Calculated properties

tetragonal Sn₂Cd₃SeTe₄ (space group I4mm) by DFT-PBEsol -> average volume per atom 27.7 Å3/atom